Computed values

Within r²SCAN, Ti3VCo4 (P4/mmm) is found to have a cell volume per atom of 13 Å^3/atom.

S substituting for N (next to 1 Al, 1 Ge and 2 Mg) in MgAl2GeN4 (Pm) (1 in 16) was studied in HSE06, where its substitution energy equals 2.8 eV.

Within HSEsol+SOC, Sr2BeP2(100) surface (Cmc21) (t_film = 7.9 Å) (remark: doubtful: it includes the strain energy of another functional's geometry) is found to have a surface energy of 1.0 J/m².

Os_Fe (next to 3 Fe and 5 Si) in Fe11Si5 (Pm-3m) (1 in every 22 substituted) was studied in GGA-PBEsol, where its substitution energy equals 0.7 eV.

Within SevenNet-l3i5 (machine-learned potential), Pt2Ni5Al7 (P2/m) is found to have a cell volume per atom of 13 Å^3/atom.

Within WC, Pd2Au3Sn2 (C2/m) (remark: doubtful: it includes the strain energy of another functional's geometry) is found to have a formation energy from the elements of -0.3 eV atom⁻¹.

Li9Si2Ge (Immm) was studied in r²SCAN, where its formation energy from the elements equals -0.3 eV atom⁻¹.

Within HSE06, AgZnGaS3 (P1) is found to have a calculated bandgap of 2.0 eV.

Within PBEsol+DMFT, rutile molybdenum dioxide(101) surface (t_film = 10.4 Å) is found to have a largest persistent d-electron local moment in the paramagnet of 1.792 μ_B and a maximum instantaneous local moment of a d shell of 2.257 μ_B.

LaAuAsH(11-20) surface (P3m1) (t_film = 8.7 Å) was studied in r²SCAN, where its valence band maximum below the vacuum level equals 4.4 eV.

Within HSE06, Ba_Eu in EuPt4In (F-43m) (1 in every 4 substituted) is found to have a substitution energy of 0.8 eV.

Within HSE06, SrV3O8(110) surface (C2/m) (t_film = 9.3 Å) is found to have a valence band maximum below the vacuum level of 6.6 eV.